Calculated properties

AlB3As4 in P-43m | DFT-PBEsol | theoretical density: 4.689 g/cm^3 | mean nearest-neighbour distance: 2.157 angstrom | unit cell dimension a: 5.029 angstrom | average distance between As and its 4 nearest neighbours: 2.181 angstrom
MgGeO3(100) slab in C2/m, 6.2 Å thick film | rigid-ion Morse (force field) | γ_surf: 0.68 J m-2